DFT results

Li4Ag8ZnGa3 in Pm-3m by SevenNet-0 (machine-learned potential) -> formation energy per atom -0.23 eV per atom